DFT results

We ran revTPSS on Hf2ZrGeO8 (P2) (remark: doubtful: it includes the strain energy of another functional's geometry) and found that its energy of formation is -2.99 eV/atom.